Relaxed structures from a DFT study of aniline adsorbed on α-quartz SiO2(0001) with 9.7 F per nm²

They can include metastable forms and reference structures, such as a clean host or a free molecule. Learned potentials proposed many of the starting structures, and made any amorphous part.

A slab (C6F14H21NO70Si35), relaxed in r2SCAN+rVV10 with the first 56 atoms held:
147
Lattice="12.8783 0 0 -6.4392 11.153 0 0 0 31" pbc="T T F"
O 4.898 0.035 5
H 0.004 0.703 5.009
O 0.299 1.628 5
H 8.283 2.296 5.009
O 8.578 3.221 5
H 3.683 3.89 5.009
O 3.978 4.815 5
H -0.916 5.483 5.009
O -0.621 6.408 5
H 7.363 7.076 5.009
O 7.658 8.001 5
H 2.764 8.669 5.009
O 3.058 9.595 5
H -1.836 10.263 5.009
H 6.634 0.006 5.192
H 2.035 1.599 5.192
H 10.314 3.192 5.192
H 5.714 4.786 5.192
H 1.115 6.379 5.192
H -3.485 7.972 5.192
H 4.794 9.565 5.192
O 7.541 0.274 5.441
O 2.942 1.867 5.441
O -1.658 3.46 5.441
O 6.621 5.053 5.441
O 2.022 6.647 5.441
O -2.578 8.24 5.441
O 5.701 9.833 5.441
Si 4.106 0.968 6.098
Si -0.493 2.562 6.098
Si 7.786 4.155 6.098
Si 3.187 5.748 6.098
Si -1.413 7.341 6.098
Si 6.866 8.935 6.098
Si 2.267 10.528 6.098
O 9.677 0.513 6.697
O 5.077 2.107 6.697
O 0.478 3.7 6.697
O 8.757 5.293 6.697
O 4.157 6.887 6.697
O -0.442 8.48 6.697
O -5.042 10.073 6.697
O -0.869 1.538 7.291
O 7.41 3.131 7.291
O 2.81 4.724 7.291
O -1.789 6.317 7.291
O 6.49 7.911 7.291
O 1.891 9.504 7.291
O -2.709 11.097 7.291
Si 10.744 0.739 7.89
Si 6.144 2.333 7.89
Si 1.545 3.926 7.89
Si -3.054 5.519 7.89
Si 5.224 7.113 7.89
Si 0.625 8.706 7.89
Si -3.974 10.299 7.89
O 6.632 0.921 8.497
O 2.032 2.508 8.477
O 10.319 4.108 8.495
O 5.72 5.7 8.489
O 1.118 7.294 8.493
O -3.478 8.887 8.487
O 4.8 10.48 8.485
O 10.051 1.576 9.091
O 5.447 3.171 9.085
O 0.859 4.761 9.094
O 9.124 6.352 9.084
O 4.535 7.953 9.091
O -0.073 9.538 9.088
O -4.68 11.134 9.078
Si 1.703 1.474 9.676
Si 10.003 3.071 9.694
Si 5.4 4.666 9.687
Si 0.805 6.256 9.691
Si -3.813 7.85 9.684
Si 4.505 9.45 9.697
Si -0.138 11.033 9.688
O 4.832 0.128 10.302
O 0.236 1.739 10.288
O 8.541 3.329 10.324
O 3.938 4.936 10.311
O -0.659 6.503 10.32
O 7.602 8.101 10.299
O 3.038 9.718 10.323
O 2.793 1.69 10.846
O -2.707 8.031 10.85
O 7.395 0.068 10.866
O -1.784 3.271 10.871
O 6.491 4.853 10.865
O 1.895 6.464 10.87
O 5.604 9.666 10.855
Si 4.074 0.949 11.475
Si -0.482 2.547 11.488
Si 7.791 4.147 11.499
Si 3.209 5.766 11.49
Si -1.414 7.331 11.483
Si 6.935 8.988 11.49
Si 2.276 10.537 11.485
O -4.923 10.085 12.033
O 9.66 0.533 12.113
O 5.07 2.093 12.055
O 0.514 3.661 12.104
O 8.761 5.272 12.13
O 4.183 6.9 12.093
O -0.437 8.469 12.094
O -0.872 1.54 12.684
O 7.389 3.134 12.695
O 2.818 4.764 12.695
O -1.793 6.341 12.703
O 6.501 7.986 12.69
O 1.887 9.529 12.692
O -2.751 11.136 12.692
Si 10.803 0.65 13.243
Si 6.168 2.243 13.213
Si 1.629 3.849 13.246
Si 5.317 7.068 13.229
Si 0.691 8.621 13.224
Si -2.978 5.419 13.254
Si -3.943 10.258 13.392
F 10.492 4.008 13.628
F 5.894 5.653 13.62
F -3.598 8.706 13.596
F 4.888 10.375 13.631
F 6.708 0.826 13.653
F 2.237 2.464 13.692
F 1.251 7.222 13.669
F -5.068 10.941 14.295
F 10.199 1.282 14.542
F 5.511 2.853 14.5
F 0.981 4.477 14.525
F 4.673 7.658 14.527
F 0.032 9.253 14.511
F 9.305 6.009 14.576
H -1.832 10.216 14.87
N -2.774 10.524 15.103
H 3.706 0.379 15.238
H -2.183 8.055 15.885
C -3.232 9.878 16.308
C -2.847 8.57 16.569
H 2.033 0.409 16.934
C -4.099 10.548 17.161
C -3.336 7.929 17.698
H -3.04 6.907 17.898
C -4.58 9.899 18.29
C -4.202 8.59 18.561
H -5.257 10.42 18.956
H -4.582 8.086 19.44

A slab (C6F14H21NO70Si35), relaxed in r2SCAN+rVV10 with the first 56 atoms held:
147
Lattice="12.8783 0 0 -6.4392 11.153 0 0 0 31" pbc="T T F"
O 4.898 0.035 5
H 0.004 0.703 5.009
O 0.299 1.628 5
H 8.283 2.296 5.009
O 8.578 3.221 5
H 3.683 3.89 5.009
O 3.978 4.815 5
H -0.916 5.483 5.009
O -0.621 6.408 5
H 7.363 7.076 5.009
O 7.658 8.001 5
H 2.764 8.669 5.009
O 3.058 9.595 5
H -1.836 10.263 5.009
H 6.634 0.006 5.192
H 2.035 1.599 5.192
H 10.314 3.192 5.192
H 5.714 4.786 5.192
H 1.115 6.379 5.192
H -3.485 7.972 5.192
H 4.794 9.565 5.192
O 7.541 0.274 5.441
O 2.942 1.867 5.441
O -1.658 3.46 5.441
O 6.621 5.053 5.441
O 2.022 6.647 5.441
O -2.578 8.24 5.441
O 5.701 9.833 5.441
Si 4.106 0.968 6.098
Si -0.493 2.562 6.098
Si 7.786 4.155 6.098
Si 3.187 5.748 6.098
Si -1.413 7.341 6.098
Si 6.866 8.935 6.098
Si 2.267 10.528 6.098
O 9.677 0.513 6.697
O 5.077 2.107 6.697
O 0.478 3.7 6.697
O 8.757 5.293 6.697
O 4.157 6.887 6.697
O -0.442 8.48 6.697
O -5.042 10.073 6.697
O -0.869 1.538 7.291
O 7.41 3.131 7.291
O 2.81 4.724 7.291
O -1.789 6.317 7.291
O 6.49 7.911 7.291
O 1.891 9.504 7.291
O -2.709 11.097 7.291
Si 10.744 0.739 7.89
Si 6.144 2.333 7.89
Si 1.545 3.926 7.89
Si -3.054 5.519 7.89
Si 5.224 7.113 7.89
Si 0.625 8.706 7.89
Si -3.974 10.299 7.89
O 6.631 0.921 8.498
O 2.032 2.509 8.479
O 10.319 4.107 8.494
O 5.72 5.7 8.488
O 1.118 7.294 8.494
O -3.478 8.886 8.486
O 4.802 10.48 8.482
O 10.051 1.575 9.091
O 5.447 3.171 9.085
O 0.859 4.761 9.094
O 9.124 6.352 9.084
O 4.536 7.953 9.091
O -0.073 9.538 9.088
O -4.68 11.134 9.078
Si 1.703 1.473 9.677
Si 10.002 3.07 9.693
Si 5.4 4.665 9.686
Si 0.806 6.256 9.692
Si -3.811 7.851 9.684
Si 4.507 9.451 9.695
Si -0.139 11.032 9.689
O 4.832 0.126 10.306
O 0.236 1.739 10.287
O 8.539 3.327 10.321
O 3.937 4.935 10.31
O -0.657 6.501 10.322
O 7.605 8.103 10.301
O 3.038 9.72 10.318
O 2.792 1.688 10.848
O -2.703 8.032 10.846
O 7.395 0.068 10.867
O -1.785 3.27 10.871
O 6.491 4.852 10.865
O 1.896 6.463 10.87
O 5.605 9.668 10.854
Si 4.074 0.947 11.479
Si -0.482 2.547 11.487
Si 7.79 4.145 11.496
Si 3.209 5.764 11.49
Si -1.413 7.331 11.484
Si 6.936 8.99 11.491
Si 2.278 10.538 11.482
O -4.926 10.089 12.037
O 9.662 0.533 12.11
O 5.069 2.092 12.059
O 0.513 3.662 12.102
O 8.764 5.27 12.124
O 4.184 6.898 12.094
O -0.434 8.467 12.096
O -0.87 1.54 12.684
O 7.389 3.133 12.694
O 2.818 4.76 12.694
O -1.794 6.342 12.704
O 6.5 7.987 12.689
O 1.894 9.526 12.687
O -2.751 11.134 12.698
Si 10.803 0.651 13.242
Si 6.169 2.244 13.215
Si 1.628 3.847 13.245
Si 5.318 7.068 13.229
Si 0.699 8.617 13.22
Si -2.979 5.416 13.251
Si -3.935 10.24 13.39
F 10.494 4.006 13.623
F 5.897 5.654 13.621
F -3.592 8.684 13.562
F 4.889 10.375 13.631
F 6.708 0.827 13.656
F 2.231 2.46 13.691
F 1.259 7.218 13.664
F -5.05 10.91 14.315
F 10.198 1.282 14.54
F 5.515 2.859 14.501
F 0.98 4.477 14.523
F 4.672 7.658 14.527
F 0.048 9.251 14.511
F 9.297 5.998 14.573
H -1.803 10.205 14.842
N -2.754 10.467 15.097
H 3.691 0.314 15.28
H -2.002 8.015 15.784
C -3.171 9.745 16.275
C -2.699 8.457 16.484
H 1.983 0.167 16.964
C -4.081 10.32 17.151
C -3.146 7.737 17.584
H -2.783 6.73 17.742
C -4.519 9.594 18.25
C -4.055 8.303 18.469
H -5.231 10.04 18.934
H -4.403 7.739 19.324

A slab (C6F14H21NO70Si35), relaxed in r2SCAN+rVV10 with the first 56 atoms held:
147
Lattice="12.8783 0 0 -6.4392 11.153 0 0 0 31" pbc="T T F"
O 4.898 0.035 5
H 0.004 0.703 5.009
O 0.299 1.628 5
H 8.283 2.296 5.009
O 8.578 3.221 5
H 3.683 3.89 5.009
O 3.978 4.815 5
H -0.916 5.483 5.009
O -0.621 6.408 5
H 7.363 7.076 5.009
O 7.658 8.001 5
H 2.764 8.669 5.009
O 3.058 9.595 5
H -1.836 10.263 5.009
H 6.634 0.006 5.192
H 2.035 1.599 5.192
H 10.314 3.192 5.192
H 5.714 4.786 5.192
H 1.115 6.379 5.192
H -3.485 7.972 5.192
H 4.794 9.565 5.192
O 7.541 0.274 5.441
O 2.942 1.867 5.441
O -1.658 3.46 5.441
O 6.621 5.053 5.441
O 2.022 6.647 5.441
O -2.578 8.24 5.441
O 5.701 9.833 5.441
Si 4.106 0.968 6.098
Si -0.493 2.562 6.098
Si 7.786 4.155 6.098
Si 3.187 5.748 6.098
Si -1.413 7.341 6.098
Si 6.866 8.935 6.098
Si 2.267 10.528 6.098
O 9.677 0.513 6.697
O 5.077 2.107 6.697
O 0.478 3.7 6.697
O 8.757 5.293 6.697
O 4.157 6.887 6.697
O -0.442 8.48 6.697
O -5.042 10.073 6.697
O -0.869 1.538 7.291
O 7.41 3.131 7.291
O 2.81 4.724 7.291
O -1.789 6.317 7.291
O 6.49 7.911 7.291
O 1.891 9.504 7.291
O -2.709 11.097 7.291
Si 10.744 0.739 7.89
Si 6.144 2.333 7.89
Si 1.545 3.926 7.89
Si -3.054 5.519 7.89
Si 5.224 7.113 7.89
Si 0.625 8.706 7.89
Si -3.974 10.299 7.89
O 6.625 0.919 8.498
O 2.038 2.513 8.488
O 10.326 4.106 8.483
O 5.723 5.702 8.489
O 1.118 7.293 8.489
O -3.476 8.888 8.491
O 4.798 10.476 8.48
O 10.052 1.574 9.09
O 5.447 3.171 9.084
O 0.85 4.763 9.088
O 9.133 6.353 9.09
O 4.523 7.947 9.086
O -0.072 9.539 9.089
O -4.677 11.136 9.081
Si 1.714 1.476 9.685
Si 10 3.073 9.684
Si 5.399 4.665 9.686
Si 0.801 6.258 9.689
Si -3.803 7.85 9.687
Si 4.475 9.445 9.681
Si -0.135 11.033 9.695
O 4.84 0.123 10.324
O 0.249 1.745 10.303
O 8.533 3.343 10.292
O 3.933 4.931 10.302
O -0.66 6.522 10.318
O 7.603 8.103 10.291
O 3.01 9.713 10.298
O 7.4 0.077 10.868
O 2.806 1.672 10.858
O -1.791 3.271 10.864
O 6.488 4.857 10.865
O 1.898 6.459 10.86
O -2.713 8.043 10.867
O 5.567 9.646 10.852
Si 4.102 0.961 11.498
Si -0.483 2.566 11.488
Si 7.795 4.148 11.484
Si 3.204 5.753 11.487
Si -1.408 7.341 11.494
Si 6.886 8.952 11.469
Si 2.275 10.533 11.482
O -4.997 10.085 12.028
O 9.688 0.512 12.091
O 5.09 2.098 12.075
O 0.495 3.698 12.096
O 8.768 5.281 12.098
O 4.186 6.883 12.091
O -0.431 8.471 12.114
O -0.871 1.562 12.69
O 7.417 3.127 12.671
O 2.817 4.747 12.687
O -1.795 6.34 12.7
O 6.497 7.965 12.686
O 1.9 9.523 12.685
O -2.736 11.14 12.719
Si 10.809 0.658 13.239
Si 6.189 2.267 13.24
Si 1.621 3.841 13.24
Si -2.993 5.431 13.246
Si 5.309 7.047 13.234
Si 0.721 8.593 13.229
Si -3.955 10.257 13.259
F 2.189 2.429 13.633
F 10.462 4.023 13.646
F 5.9 5.646 13.633
F 1.302 7.176 13.59
F 4.936 10.398 13.634
F 6.737 0.859 13.68
F -3.463 8.82 13.679
F -4.774 10.902 14.43
F 10.178 1.276 14.529
F 5.546 2.972 14.471
F 0.993 4.46 14.531
F 9.259 6.053 14.537
F 4.67 7.662 14.522
F 0.132 9.171 14.562
H -1.667 9.689 15.847
N -2.371 10.413 15.823
H -3.246 10.062 16.185
C 4.478 0.446 16.455
H 2.493 1.267 16.525
H 0.119 11.067 16.504
C 5.824 0.676 16.744
C 3.539 1.435 16.76
C 6.219 1.868 17.336
C 3.944 2.622 17.355
H 7.268 2.027 17.557
C 5.284 2.847 17.648
H 3.203 3.378 17.588
H 5.595 3.775 18.111

A slab (C6F14H21NO70Si35), relaxed in r2SCAN+rVV10 with the first 56 atoms held:
147
Lattice="12.8783 0 0 -6.4392 11.153 0 0 0 31" pbc="T T F"
O 4.898 0.035 5
H 0.004 0.703 5.009
O 0.299 1.628 5
H 8.283 2.296 5.009
O 8.578 3.221 5
H 3.683 3.89 5.009
O 3.978 4.815 5
H -0.916 5.483 5.009
O -0.621 6.408 5
H 7.363 7.076 5.009
O 7.658 8.001 5
H 2.764 8.669 5.009
O 3.058 9.595 5
H -1.836 10.263 5.009
H 6.634 0.006 5.192
H 2.035 1.599 5.192
H 10.314 3.192 5.192
H 5.714 4.786 5.192
H 1.115 6.379 5.192
H -3.485 7.972 5.192
H 4.794 9.565 5.192
O 7.541 0.274 5.441
O 2.942 1.867 5.441
O -1.658 3.46 5.441
O 6.621 5.053 5.441
O 2.022 6.647 5.441
O -2.578 8.24 5.441
O 5.701 9.833 5.441
Si 4.106 0.968 6.098
Si -0.493 2.562 6.098
Si 7.786 4.155 6.098
Si 3.187 5.748 6.098
Si -1.413 7.341 6.098
Si 6.866 8.935 6.098
Si 2.267 10.528 6.098
O 9.677 0.513 6.697
O 5.077 2.107 6.697
O 0.478 3.7 6.697
O 8.757 5.293 6.697
O 4.157 6.887 6.697
O -0.442 8.48 6.697
O -5.042 10.073 6.697
O -0.869 1.538 7.291
O 7.41 3.131 7.291
O 2.81 4.724 7.291
O -1.789 6.317 7.291
O 6.49 7.911 7.291
O 1.891 9.504 7.291
O -2.709 11.097 7.291
Si 10.744 0.739 7.89
Si 6.144 2.333 7.89
Si 1.545 3.926 7.89
Si -3.054 5.519 7.89
Si 5.224 7.113 7.89
Si 0.625 8.706 7.89
Si -3.974 10.299 7.89
O 6.641 0.921 8.491
O 2.041 2.513 8.484
O 10.316 4.104 8.477
O 5.69 5.699 8.511
O 1.118 7.294 8.491
O -3.471 8.886 8.485
O 4.803 10.479 8.483
O 10.058 1.579 9.094
O 5.446 3.163 9.09
O 0.836 4.763 9.075
O 9.132 6.355 9.091
O 4.527 7.954 9.084
O -0.06 9.542 9.093
O -4.673 11.13 9.086
Si 1.711 1.477 9.681
Si 10.027 3.078 9.693
Si 5.372 4.653 9.704
Si 0.792 6.252 9.686
Si -3.795 7.854 9.684
Si 4.48 9.448 9.683
Si -0.109 11.037 9.689
O 4.865 0.127 10.316
O 0.248 1.726 10.298
O 8.563 3.344 10.327
O -0.674 6.528 10.3
O 7.619 8.125 10.299
O 3.018 9.719 10.306
O 3.913 4.874 10.352
O 2.823 1.66 10.84
O -1.745 3.309 10.842
O 7.42 0.095 10.867
O 6.48 4.847 10.869
O 1.882 6.444 10.86
O -2.709 8.053 10.867
O 5.57 9.642 10.861
Si 4.112 0.957 11.477
Si -0.415 2.632 11.476
Si 7.802 4.168 11.486
Si 3.156 5.711 11.519
Si -1.402 7.343 11.487
Si 6.875 8.935 11.483
Si 2.294 10.547 11.488
O 0.618 3.729 12.005
O 9.711 0.526 12.091
O 5.095 2.09 12.089
O 8.745 5.32 12.108
O 4.154 6.862 12.073
O -0.424 8.476 12.099
O -5.032 10.062 12.113
O -0.86 1.649 12.688
O 7.415 3.162 12.697
O -1.791 6.34 12.69
O 6.486 7.912 12.668
O 1.901 9.541 12.69
O -2.708 11.122 12.698
O 2.768 4.77 12.765
Si 10.846 0.713 13.221
Si 6.231 2.229 13.211
Si -2.996 5.447 13.242
Si 5.252 7.059 13.226
Si 0.71 8.623 13.231
Si -3.902 10.209 13.245
Si 1.577 3.846 13.387
F 1.917 2.276 13.506
F 6.805 0.828 13.634
F 10.409 4.02 13.636
F 1.286 7.212 13.621
F -3.32 8.799 13.635
F 5.009 10.464 13.617
F 5.804 5.662 13.71
F 0.404 4.423 14.308
F 10.197 1.297 14.522
F 5.575 2.828 14.517
F 9.273 6.075 14.54
F 4.609 7.772 14.46
F 0.09 9.227 14.537
F -4.505 10.811 14.559
H 3.531 3.375 14.978
N 2.656 3.854 15.184
H 2.115 3.206 15.754
C 2.962 5.039 15.974
H 0.941 5.76 16.005
H 5.048 4.548 16.115
C 1.956 5.927 16.333
C 4.27 5.247 16.395
C 2.274 7.036 17.107
C 4.575 6.357 17.172
H 1.49 7.733 17.378
H 5.598 6.519 17.49
C 3.579 7.255 17.528
H 3.819 8.125 18.126
